{"compound": "Cu1 Ti1", "space_group": "Pm-3m", "system": "same cell size and shape as ScCu", "method": "PET-OMat-S (machine-learned potential)", "VRH shear modulus G [GPa]": 26.66, "polycrystalline Young's modulus (Hill) [GPa]": 69.77, "C11 [GPa]": 78.35, "C12 [GPa]": 51.95, "C44 [GPa]": 42.54, "experiment": "unstrained Cu1 Ti1 (amorphous): Young's modulus 96.7 GPa (293 K)"}